First-principles data

- molybdenum deposition via Mo(CO)6(g) + 3 O2(g) → Mo(s) + 6 CO2(g): rev-vdW-DF2 (remark: this method missed its lab check, putting depositions too far uphill) electronic reaction energy -14.09 eV, reaction free energy with each gas at 1 bar (200 °C) -14.76 eV, reaction free energy with each gas at 1 bar (300 °C) -14.92 eV, reaction free energy with each gas at 1 bar (400 °C) -15.09 eV
- reaction Ru(dmpd)2(g) + 3 CH3CH2OH(g) → Ru(s) + 3 CH3CHO(g) + 7 C2H4(g), dmpd: 2,4-dimethylpentadienyl: r²SCAN+rVV10//rev-vdW-DF2 (remark: this method missed its lab check, putting depositions too far uphill) electronic reaction energy 5.77 eV, reaction free energy with each gas at 1 bar (200 °C) 0.14 eV, reaction free energy with each gas at 1 bar (300 °C) -0.89 eV, reaction free energy with each gas at 1 bar (400 °C) -1.90 eV
- the reaction Mo(C6H6)2(g) + 2 SiH3N(CH3)2(g) → MoSi2(s) + 2 C6H6(g) + 2 CH3NCH2(g) + 4 H2(g): r²SCAN+rVV10//rev-vdW-DF2 (remark: this method missed its lab check, putting depositions too far uphill) electronic reaction energy -0.05 eV, reaction free energy with each gas at 1 bar (200 °C) -3.51 eV, reaction free energy with each gas at 1 bar (300 °C) -4.13 eV, reaction free energy with each gas at 1 bar (400 °C) -4.76 eV
- reaction Rh(C2H4)2Cp(g) + 9 O2(g) → Rh(s) + 9 CO2(g) + 13/2 H2(g): RPBE//rev-vdW-DF2 (remark: this method missed its lab check, putting depositions too far uphill) electronic reaction energy -35.68 eV, reaction free energy with each gas at 1 bar (200 °C) -39.35 eV, reaction free energy with each gas at 1 bar (300 °C) -39.93 eV, reaction free energy with each gas at 1 bar (400 °C) -40.54 eV
- reaction Co(CO)3(NO)(g) + 4 SiH2I2(g) → CoSi2(s) + 2 SiI4(g) + 3 CO(g) + 4 H2(g) + NO(g): RPBE//rev-vdW-DF2 (remark: this method missed its lab check, putting depositions too far uphill) electronic reaction energy 2.53 eV, reaction free energy with each gas at 1 bar (200 °C) -0.36 eV, reaction free energy with each gas at 1 bar (300 °C) -0.89 eV, reaction free energy with each gas at 1 bar (400 °C) -1.43 eV
- reaction Ir(MeCp)(chd)(g) + 63/4 O2(g) → Ir(s) + 12 CO2(g) + 15/2 H2O(g), chd: 1,3-cyclohexadiene: RPBE//rev-vdW-DF2 (remark: this method missed its lab check, putting depositions too far uphill) electronic reaction energy -65.16 eV, reaction free energy with each gas at 1 bar (200 °C) -66.39 eV, reaction free energy with each gas at 1 bar (300 °C) -66.73 eV, reaction free energy with each gas at 1 bar (400 °C) -67.08 eV
- reaction Ta(N(CH3)2)5(g) + Si2Cl6(g) + 1/2 H2(g) → TaSi2(s) + 5 HCN(g) + 5 CH4(g) + 6 HCl(g): r²SCAN+rVV10//rev-vdW-DF2 (remark: this method missed its lab check, putting depositions too far uphill) electronic reaction energy 11.40 eV, reaction free energy with each gas at 1 bar (200 °C) 0.60 eV, reaction free energy with each gas at 1 bar (300 °C) -1.37 eV, reaction free energy with each gas at 1 bar (400 °C) -3.34 eV
- reaction IrH(PF3)4(g) + SiCl4(g) + 3/2 H2(g) → IrSi(s) + 4 PF3(g) + 4 HCl(g): optB88-vdW//rev-vdW-DF2 (remark: this method missed its lab check, putting depositions too far uphill) electronic reaction energy 3.84 eV, reaction free energy with each gas at 1 bar (200 °C) 0.15 eV, reaction free energy with each gas at 1 bar (300 °C) -0.56 eV, reaction free energy with each gas at 1 bar (400 °C) -1.26 eV